DFT results

Crystal	Symmetry	System	Functional	ΔH_f [eV/atom]
Sr₂V₀.₂₅Mn₀.₇₅O₄	#139	random-alloy phase	r2SCAN+U	-2.8